Al (space group P4₁32, no. 213), Zn_Al (site 1 of 2), 1 out of 40
functional: r2SCAN meta-GGA
remark: doubtful
near-Fermi-level density of states (DOS, window half-width ≈ 0.4 eV): 0.363 states/eV per atom

CsCl-type RhIn (space group Pm-3m), Ta substituting for Rh, 6.25% Ta
functional: HSE06 hybrid DFT
near-Fermi-level density of states (DOS, window half-width ≈ 0.4 eV): 0.392 states/eV per atom

Ag2AlTe3 (space group Cc)
functional: DFT (PBEsol)
near-Fermi-level density of states (DOS, window half-width ≈ 0.4 eV): 0.458 states/eV per atom

InAl₅N₅P (space group P3m1, no. 156), neutral Oᵢ, 48-atom simulation cell
functional: r2SCAN meta-GGA
near-Fermi-level density of states (DOS, window half-width ≈ 0.4 eV): 0.041 states/eV per atom

BaCu₂InSe₄ (space group I4̄2m, no. 121)
functional: HSE06 hybrid DFT
near-Fermi-level density of states (DOS, window half-width ≈ 0.4 eV): 0.255 states/eV per atom

BaPtBiO6 (space group P312), S substituting for O, 1 in 18
functional: r2SCAN meta-GGA
near-Fermi-level density of states (DOS, window half-width ≈ 0.4 eV): 0.591 states/eV per atom

In₃S₄ (space group I4₁/amd, no. 141), Cd_In (6-fold site), 1 out of 12
functional: HISS
near-Fermi-level density of states (DOS, window half-width ≈ 0.4 eV): 0.245 states/eV per atom

GeSiC₃ (space group Cm, no. 8)
functional: r2SCAN+SOC
near-Fermi-level density of states (DOS, window half-width ≈ 0.4 eV): 0.079 states/eV per atom

Pd2AgZn (space group P4/mmm), Ga substituting for Zn, 12.5% Ga
functional: r2SCAN meta-GGA
near-Fermi-level density of states (DOS, window half-width ≈ 0.4 eV): 0.240 states/eV per atom

UOs₃B₂ (space group P6/mmm, no. 191)
functional: v2-sregTM
near-Fermi-level density of states (DOS, window half-width ≈ 0.4 eV): 0.671 states/eV per atom
spin polarisation in the vicinity of the Fermi level: 18.79 %
maximum atom-resolved spin moment: 1.377 Bohr magnetons

Sc₂CoGa (space group P4/mmm, no. 123), neutral Sc_Co, 32-atom simulation cell
functional: HSE06 hybrid DFT
near-Fermi-level density of states (DOS, window half-width ≈ 0.4 eV): 0.394 states/eV per atom
spin polarisation in the vicinity of the Fermi level: 14.64 %
total spin magnetic moment of the cell: 6.807 Bohr magnetons
maximum atom-resolved spin moment: 1.796 Bohr magnetons

CaAg₆Ga₄ (space group P6̄m2, no. 187), Zn_Ga (10-fold site), doped with 25% zinc
functional: HSE06 hybrid DFT
near-Fermi-level density of states (DOS, window half-width ≈ 0.4 eV): 0.294 states/eV per atom

AgPd₁₁Cu₄B₂ (space group Pm, no. 6), two widely spaced dopants
functional: rev-vdW-DF2
remark: doubtful: the cells may differ in a second way, such as a distortion that only some of them made, so their differences needn't come from the stated change
near-Fermi-level density of states (DOS, window half-width ≈ 0.4 eV): 0.497 states/eV per atom

Ta3Mo5 (space group I4mm), V substituting for Ta (next to 8 Mo and 6 Ta), 1 in 12
functional: r2SCAN+SOC
near-Fermi-level density of states (DOS, window half-width ≈ 0.4 eV): 0.518 states/eV per atom

Ti₄Nb₃Pt₂ (space group P3̄m1, no. 164), neutral V_Nb (14-fold site), 36-atom simulation cell
functional: DFT (PBEsol)
near-Fermi-level density of states (DOS, window half-width ≈ 0.4 eV): 0.812 states/eV per atom

Cu₃Sn (space group P6₃/mmc, no. 194), Mo_Sn, 1 out of 6
functional: HSE06 hybrid DFT
near-Fermi-level density of states (DOS, window half-width ≈ 0.4 eV): 0.285 states/eV per atom